First-principles data

1. wurtzite-structure AlN with 33.3% of its cation sites occupied by Sc, (0001) growth plane, -2% biaxial strain, disorder represented by a single quasi-random Al32Sc16N48 supercell: LDA (remark: the same calculation in r2SCAN+rVV10 missed its lab check) electronic dielectric constant in the basal plane 5.34, electronic contribution-only relative permittivity ε∞,33, 3 ∥ c 5.59
2. one Cl atom on free-standing pristine monolayer h-BN: HSE06-D3(BJ) on r2SCAN+rVV10 geometries (remark: r2SCAN+rVV10 missed the one such barrier measured; bonds of the sheet break open; partly strain, at r2SCAN+rVV10's lattice constant) transition-state energy for permeation relative to the free atom 9.19 eV, energy relative to ½ Cl2 (at the transition state for passing through) 10.50 eV
3. diamond cubic Si (space group Fd-3m), Gd on Si's site: r2SCAN with HSE06 band edges (remark: not converged with the cell's size; a charge may not be stable; unreliable, as a larger cell changes the relaxation energy greatly; this method missed its lab check on levels) mean phonon energy ħω for hole capture at q = -1 25 meV
4. alpha-Al2O3, rhodium at the aluminum position: HSE06 free-to-bound emission linewidth at room temperature (hole capture in charge state -1) 0.85 eV
5. the reaction Si3H8* + Cl* → SiH3SiH2SiH2* + HCl* on Si-terminated PtSi(011) (axes b < a < c): r2SCAN+rVV10//rev-vdW-DF2 (remark: the same calculation in rev-vdW-DF2 missed its lab check) reaction barrier referenced to the separately adsorbed reactants 1.31 eV
6. Nb-substituted In2O3 (Ia-3, 6.25% of the In sublattice, dopant concentration 1.9×10²¹ cm⁻³), ordered array of neutral impurities, 6 nearest-neighbor O, pure host's r2SCAN lattice, local symmetry 2, spin-orbit coupling neglected: r2SCAN (remark: not checked against measurements; another form is close in energy, and other methods may prefer it) Fermi level referenced to the CBM in the charged, jellium-compensated undoped cell with as many conduction electrons 1.702 eV
7. AlN(0001) with 0.75 ML NH2 + 0.25 ML NH3 on the surface Al atoms, ethanol adsorbed, 1.00 nm² periodic slab, gas held at 10 Pa: transition-state theory on optB88-vdW//r2SCAN+rVV10 (remark: not checked against measurements; the polar slab has an unscreened field) common logarithm of the fraction of sites occupied by the intact molecule at equilibrium at 250 °C, disregarding reactions -7.8
8. reaction 6 Al(C2H5)3(g) + 1/2 [ScCl3]2(g) → Al3Sc(s) + 3 Al(C2H5)2Cl(g) + 12 C2H4(g) + 6 H2(g): rev-vdW-DF2 (remark: this method missed its lab check, putting depositions too far uphill) reaction energy (electronic) 10.41 eV, Gibbs free energy of reaction at 200 °C and 1 bar partial pressure of each gas -0.09 eV, Gibbs free energy of reaction at 300 °C and 1 bar partial pressure of each gas -1.93 eV, Gibbs free energy of reaction at 400 °C and 1 bar partial pressure of each gas -3.76 eV